DFT results

The (101) facet of tetragonal Ba5O4 (barium oxide) (No. 87) (9.3 Å film) was studied in r2SCAN meta-GGA, where its ionization potential equals 2.4 eV.